First-principles data

monoclinic Ga2O3, Mg(Ga), charge -1, on the Ga site with 6 O at 1.94 to 2.07 Å, atom: Ga with 6 O at 1.90 to 2.11 Å, 3.0 Å from the defect; r2SCAN; ground-state partial charge on gallium from Bader analysis: 1.99 e; change in Ga Bader charge relative to the perfect crystal: -0.01 e
zinc-blende GaP, O(P), q = +1; r2SCAN; mean Bader charge on 3 Ga atoms at 2.0 Å from the defect centre: 1.00 e; Ga Bader charge (one atom, 3.1 Å from the defect center): 0.78 e; mean Bader charge on 3 P atoms at 3.5 Å from the defect centre: -0.80 e; mean Bader charge on 6 P atoms at 3.8 Å from the defect centre: -0.80 e; mean Bader charge on 3 P atoms at 4.2 Å from the defect centre: -0.79 e
Ga adatom on a free-standing 1H-WSe2 monolayer containing a single top-layer Se vacancy, adsorbed from above; r2SCAN+rVV10; atoms-in-molecules (AIM) charge on Ga: 0.19 e; Hirshfeld spin population of Ga, N↑ − N↓: 0.85 Bohr magnetons; net magnetic moment (spin): 3 Bohr magnetons; d_min(Ga–W): 2.72 Å
InGaZnO4 (#10), V(Zn), Ga and Zn ordered in rows, charge -2, atom: Ga with 5 O at 1.87 to 2.02 Å, 3.1 Å from the defect; r2SCAN; ground-state partial charge on gallium from Bader analysis: 1.93 e; change in Ga Bader charge relative to the perfect crystal: 0.00 e